DFT results

crystal	space group	theory	result
triclinic AsNbO$_4$	#2	r2SCAN	calculated direct band gap 2.61 eV
monoclinic Fe$_2$Li$_3$O$_6$	#12	r²SCAN+U	ΔE$_f$ -1.63 eV atom⁻¹
trigonal O$_6$RhRuSr	#149	r²SCAN shifted to the HSE06 gap	refractive index for 589 nm light polarised normal to the c axis 1.50; index of refraction along c at a wavelength of 589 nm 3.58
monoclinic Na$_3$SiO$_3$(OH)·H$_2$O	#14	r2SCAN	average Na Bader charge 0.88 e; average H Bader charge 0.62 e; average Si Bader charge 3.29 e; average O Bader charge -1.56 e
tetragonal AlAt$_4$Cu	#82	r²SCAN shifted to the HSE06 gap with spin–orbit coupling	calculated excess of the optical onset over the energy gap 0.07 eV; direct absorption onset at α = 10 μm⁻¹ 2.92 eV; direct absorption coefficient at 589 nm 2.4 per μm; theoretical maximum power conversion efficiency of a 0.5 μm thick solar cell from direct absorption 21.8 %
monoclinic Al$_3$CaPt$_2$	#12	r2SCAN	volume 18.2 Å³/atom
orthorhombic Co$_6$Ge$_2$Si	#38	r2SCAN	largest spin magnetic moment in an atom-centered sphere 1.80 μB
orthorhombic niobium(V) fluoride (NbF$_5$)	#62	r²SCAN+rVV10	average Bader volume per Nb atom 8.8 Å^3; average Bader volume per F atom 16.0 Å^3
CuInUSe3	Cmcm	HSE06	calculated E$_{gap}$ 1.25 eV
orthorhombic NbV$_3$W$_2$	#65	r2SCAN	V–W nearest-neighbor distance 2.64 Å; Nb–V nearest-neighbor distance 2.69 Å
rhombohedral Fe$_6$NiPt$_{12}$	#148	r2SCAN	average Fe Bader charge 0.87 e; average Ni Bader charge 0.48 e; average Pt Bader charge -0.47 e
Nb4VS8	P63/mmc	r2SCAN	net spin moment 0.14 μB/atom